## Sr3Ga2N4 (space group Pnna)
DFT-r2SCAN results
splitting of the top two valence bands: 0.00 eV